When Si3H8(ads) → SiH3SiHSiH3(ads) + H(ads) over EtCp-precovered (1.9 per nm²) Co/Si-terminated CoSi(100) (in-plane cell area 1.56 nm²) is calculated with RPBE//rev-vdW-DF2 (remark: it may split as it lands; the barrier may be too high, as the path starts above the reactants' lowest state), the E_TS − E_IS, with the adsorbed reactant as initial state is 0.60 eV.

We ran RPBE on Al substituting for Si at the coincidence interface of tetragonal MoSi2(110) with N-terminated TiN(111) (one solute atom per 0.71 nm², matched at 4:9 surface cells, rotated by 0.1°, TiN strained by 0.9% and 0.6%) (remark: the same calculation in r2SCAN missed its lab check; an idealized interface, with no sites tried inside the TiN; the fracture surfaces are metastable) and found that its change in Griffith work of interfacial separation per solute atom (Rice-Wang, negative if embrittling), solute on the TiN fracture surface is 0.07 eV.

When C on Si's site near the interface of SiO2 on the polar faces of 4H-SiC (model 3) (5.1 Å into the amorphous SiO2 from interface 1, the Si face, (0001), of 4H-SiC against SiO2, at a site bonded to 4 O) is calculated with HSE06 hybrid DFT (remark: one site in one model; includes a wider rearrangement of the stack; its depth differs with its charge; this method missed its lab check), the defect effective U parameter centered on charge state -1 is 0.40 eV.

We ran RPBE on r²SCAN geometries on Ti on Nb's site in Nb4N3 (space group I4/mmm) (the lowest of the inequivalent sites) (remark: not checked against measurements) and found that its defect formation energy of dissolved Ti, chemical potentials fixed by bulk Ti and bulk Nb is -1.12 eV.

When the band of the antisymmetric C-H stretch of CH3 bonded to Si (6 modes per cell) at the reacting site before the step O-SiMe3* + MoO2Cl2 → O-MoO2Cl* + SiMe3Cl (earlier: SiMe3(NMe2) binds at O-H and loses NMe2 as HNMe2) on Q³ α-cristobalite SiO2(101) surface (4.9 SiOH nm⁻²) (in-plane cell area of 1.6 nm²) is calculated with DFT (PBEsol) (remark: not checked against measurements), the IR intensity per cell with the field normal to the surface is 7.8 km/mol.

When isolated Bi(ads) at step B (triangular microfacet) of Pt(111) is calculated with transition-state theory on RPBE with PBEsol's prefactor (remark: the same calculation in r2SCAN+rVV10 missed its lab check on barriers; the program warned about an electronic state), the edge-diffusion jump rate per path along the base of the step at 25 °C is 5000 s⁻¹, the edge-diffusion jump rate per path along the base of the step at 100 °C is 240000 s⁻¹, the edge-diffusion jump rate per path along the base of the step at 250 °C is 1.9e+07 s⁻¹ and the edge-diffusion jump rate per path along the base of the step at 400 °C is 2.2e+08 s⁻¹.

We ran r2SCAN meta-GGA on substitutional Zn in Si (spin magnetic moments of 1 and 0 μB in charge states -1 and -2, respectively) (remark: this level is far from its measurements; from an extrapolated curve; such barriers missed their lab check, and real ones can be far lower) and found that its Marcus-theory energy barrier to electron capture, initial charge -1 is 0.29 eV and its non-radiative hole-capture barrier by Marcus theory, starting from charge state -2 is 0.72 eV.

When the first transition state in the aqueous cleavage of the Si-Si bond of SiF3-SiF3 (a cluster model of silicon) by water (3 further explicit waters, in pure water, associative path; at this point: 2 Si-O bonds form) is calculated with B3LYP-D4/C-PCM, the distance between the central Si and the leaving Si is 2.296 Å and the magnitude of the imaginary frequency ν‡ is 113 cm⁻¹.

We ran r²SCAN on HSE06 geometries on a W dopant on a Hf site in HfO2 (space group Pca21) (charge 0, spin 1, about C1 symmetry, nucleus: W with 7 O at 2.04 to 2.25 Å, part of the defect and with the most spin) (remark: the electron may be partly the host's own) and found that its spin density integrated over the atom's Voronoi cell is 1.490 electrons.

We ran DD-RSH-CAM on a Ca dopant on a La site in C-type La2O3 (Wyckoff position 24d, coordinated by 6 O at an average distance of 2.45 Å) and found that its d_min(Ca–O), q = +2 is 2.21 Å, its off-center displacement of Ca (charge state +2) is 0.52 Å, its d_min(Ca–O), q = +1 is 2.33 Å, its off-center displacement of Ca (charge state +1) is 0.24 Å, its d_min(Ca–O), q = -1 is 2.45 Å and its off-center displacement of Ca (charge state -1) is 0.02 Å.

When the reaction CH3CH(C)NCHCNC(CH2)CH2* + O* → CH3CH(C)NCHCNC(CH)CH2* + OH* on Ni(111) is calculated with r²SCAN+rVV10//rev-vdW-DF2 (remark: not checked against measurements), the reaction energy relative to isolated adsorbed species, without coadsorbate interactions is 0.55 eV.

When Br hopping between interstitial positions in AuAl2 (space group Fm-3m) (exposed to Br2 at 1 bar, extrapolated from infinite dilution, ignoring compound formation) is calculated with RPBE + harmonic transition-state theory on rescaled r²SCAN geometries and vibrations (remark: not checked against measurements; the lowest interstitial has a host atom off its site, which may take a high barrier to reach; in the undisturbed crystal it would dissolve less, bind to vacancies much more strongly and perhaps move faster; the barrier differs much at the rougher settings that chose the path; reaching this path from the most stable site may cost more), the log₁₀ of the permeability Φ (atoms m⁻¹ s⁻¹) at 100 °C is -32.5, the log₁₀ of the permeability Φ (atoms m⁻¹ s⁻¹) at 400 °C is -10.1 and the log₁₀ of the permeability Φ (atoms m⁻¹ s⁻¹) at 800 °C is 0.3.

When isolated Hf(ads) at step B (triangular microfacet) of Pd(111) is calculated with DFT (PBEsol) (remark: the adatom is metastable, as it's lower once it enters or rearranges the surface; the program warned about an electronic state), the energy change on moving from the terrace to the foot of the step is -1.335 eV.

We ran r²SCAN+rVV10//rev-vdW-DF2 on SiH3SiH2 on acac-precovered Mo(321) (1.8 acac/nm²) (1.67 nm² cell, acac: acetylacetonate) (remark: the same calculation in rev-vdW-DF2 missed its lab check on clean surfaces; an adsorbate has partly split; an adsorbed state may be short-lived; the layer has a lower arrangement that the search missed) and found that its E_f (vs. SiH4(g), H2(g)) is -2.68 eV.

When RuCp2 adsorbed on Ru(0001) precovered with 10.1 O per nm² (in-plane cell area 1.59 nm²) is calculated with RPBE//rev-vdW-DF2 (remark: the same calculation in rev-vdW-DF2 missed its lab check on clean surfaces), the ΔE_ads (negative for stable adsorption) is 0.45 eV and the coverage-induced change in adsorption energy from the clean surface (positive if weaker) is -0.08 eV.

We ran ωB97M-V/SMD//B3LYP-D4 on the rupture of the Sc–O linkage of Sc(OH)2(H2O)–OSi(OH)3 (a molecular model of scandium silicate) on reaction with H3PO4 in water (3 additional explicit water molecules, 1 M etchant, pathway in which the metal first binds the incoming group) (remark: this method missed its lab check; includes the metal's uptake of water; the metal may hold too few waters; forms with a further bridge, which can be much lower, were left out) and found that its G_rel of the product complex (25 °C, reference: infinitely separated reactants) is -88.6 kJ/mol.